Calculated properties

B$_6$Mg$_2$Ti (P6/mmm) / PBE / B$_0$: 179 GPa
MgO$_3$Te (R3c) / HSE06 / theoretical band gap E$_g$: 2.59 eV
KZn2Sb2 (P-3m1) / r²SCAN / average volume per atom: 28.4 Å³/atom
NiSeTa$_4$W$_4$ (P4/nmm) / r²SCAN+rVV10 / average volume per atom: 16.6 Å³/atom
Au$_2$Cl$_3$Li (C222$_1$) / HSE06 / theoretical band gap E$_g$: 3.36 eV
Li2Ba6Cd2S9 (P-3m1) / HSE06 / theoretical band gap E$_g$: 2.51 eV
B$_2$Be$_7$Se$_{10}$ (C2) / r²SCAN / ρ: 4.45 g/cm³ / signed distance to the hull of all other phases (positive above): 46 meV/atom / E$_{coh}$: 4.07 eV atom⁻¹
CuBS2 (I-42d) / r²SCAN+rVV10 / ρ: 4.13 g/cm³ / signed distance to the hull of all other phases (positive above): -23 meV/atom / E$_{coh}$: 4.60 eV atom⁻¹
AuInY$_2$ (Fm-3m) / PBE / formation energy per atom: -0.66 eV atom⁻¹
Cs2CeCl6 (#164) / r²SCAN+rVV10 / formation energy per atom: -2.43 eV atom⁻¹; vs measured: Cs2CeCl6 (phase not stated): formation enthalpy -1974.1 kJ/mol, or -2.2733 eV/atom (298 K)
AcNbO$_4$ (Cmc2$_1$) / PBE0 / theoretical smallest valence-to-conduction band separation at the same k-point: 5.24 eV / ρ: 7.52 g/cm³
TlZnF3 (Pm-3m) / PBEsol / formation energy per atom: -2.07 eV atom⁻¹